β-Si3N4(0001) slab terminated by 6.0 NH2 and 6.0 NH per square nanometer of surface, Zr atom (in a molecule with no bond to the surface; bonded to 4 N) of intact adsorbed Zr(NEtMe)4, adsorbed at an areal density of 0.67/nm² by r2SCAN+rVV10 → Zr-N bond length (min) 2.06 Å, distance from Zr to its farthest bonded N neighbor 2.08 Å, height relative to the topmost heavy atom of the surface before adsorption 3.7 Å
silicon (100) surface in the 2×1 reconstruction with one fluorine atom bonded to each dimer atom, Zr atom (in C9H17N2Zr; bonded to 2 N and 5 C, and to 2 F of the surface) of reacted ZrCp(NMe2)3 (split into C9H17FN2Zr (with F from the slab, on F) and C2H6N (on Si)), adsorbed at an areal density of 0.85/nm² by r2SCAN+rVV10 (remark: other products may be lower) → Zr-N bond length (min) 2.03 Å, distance from Zr to its farthest bonded N neighbor 2.05 Å, Zr-C bond length (min) 2.51 Å, distance from Zr to its farthest bonded C neighbor 2.57 Å, shortest Zr(adsorbate)–F(surface) bond length 2.05 Å, maximum Zr–F bond distance to the substrate 2.66 Å